First-principles data

1. Sc2In2GaN5 [R-3m]: optB88-vdW mean atomic volume 11.8 Å^3/atom
2. FePd8Cu2 [C2/m]: DFT-PBEsol (remark: without LO-TO splitting) top zone-centre optical mode 223 cm^-1
3. Ag2CuAsS4 [Ama2]: DFT-HSE06 theoretical electronic band gap 0.00 eV
4. NiIr2Se4 [C2/m], -2.4% strain applied along the [001] axis: DFT-HSE06 theoretical electronic band gap 0.00 eV
5. NaC [Fm-3m]: DFT (LDA) density of states N(E) averaged over approximately E_F ± 0.2 eV 1.026 states/eV per atom, average Fermi velocity 3.691 10⁵ m/s, total energy with respect to the I41/acd structure 2233 meV atom⁻¹
6. Zr3Ti2VCu2 [C2]: DFT-PBEsol magnetization M 0.03 μB per atom
7. Ca3ScAu4 [P4/mmm], (001) in-plane biaxial strain of -4.5%: DFT-r2SCAN mean atomic volume 21.5 Å^3/atom
8. Pu2Au2In [P4/mbm]: DFT-PBEsol (remark: not the ground state; without LO-TO splitting) top zone-centre optical mode 136 cm^-1